{"compound": "SnV₂O₆", "space_group": "P-31m", "method": "harmonic phonons in HSE06 (with PBEsol+U's Born charges)", "mean phonon wavenumber at the HSE06 level [cm-1]": 407, "ZPE (HSE06) [meV per atom]": 75.7, "HSE06 frequency of the lowest cell-doubling zone-boundary mode (imaginary modes shown as negative) [cm-1]": 91, "highest phonon wavenumber from the HSE06 hybrid functional [cm-1]": 817, "HSE06-calculated single-axis √⟨u²⟩ of O at T = 0 K [Å]": 0.0512, "average O force constant calculated with the HSE06 hybrid functional [N/m]": 237}
{"compound": "Ag₂HgSnTeSe₃", "space_group": "P1", "method": "optB86b-vdW", "average volume per atom [Å³/atom]": 29.6}
{"compound": "Ba₂Cu₂ZrS₅", "space_group": "C2/m", "method": "HSE06, with r2SCAN's spin-orbit correction", "computed energy gap of the photodiode's absorbing layer [eV]": 0.96}
{"compound": "Li₃Ir₂In₃", "space_group": "R3m", "method": "r2SCAN meta-GGA", "average volume per atom [Å³/atom]": 16.4}
{"compound": "Y2Hf3N4", "space_group": "P-3m1", "system": "(10-13) surface", "method": "r2SCAN meta-GGA", "WF [eV]": 2.60}
{"compound": "MgGeAs2", "space_group": "I-42d", "method": "r2SCAN meta-GGA", "theoretical density [g/cm³]": 4.16, "decomposition energy ΔEd (compound minus competing phases) [meV per atom]": 7, "crystal binding energy relative to isolated atoms [eV per atom]": 3.19}
{"compound": "Ga₂BiP", "space_group": "I-42d", "system": "temperature: 300", "method": "Boltzmann equation in PET-MAD, on a structure that the potential relaxed and DFT didn't", "wave-like tunneling fraction of κL at room temperature from the Boltzmann transport equation with a machine learning potential [%]": 1.00, "4-phonon scattering normalised by total scattering for heat-transporting modes at room temperature (phonon Boltzmann equation, MLFF) [%]": 12.0, "κ-weighted median phonon MFP (MLIP, BTE, 300 K) [nm]": 206.3, "lattice thermal conductivity κa at room temperature (Boltzmann transport, ML potential) [W m⁻¹ K⁻¹]": 11.61, "κL along b at room temperature (BTE, MLIP) [W m⁻¹ K⁻¹]": 11.61, "c-axis phonon thermal conductivity κph at room temperature (Boltzmann transport equation, MLFF) [W m⁻¹ K⁻¹]": 9.08}
{"compound": "filled skutterudite CaFe₄Sb₁₂", "system": "(100) surface plane", "method": "r2SCAN meta-GGA", "surface energy σ [J m-2]": 0.70}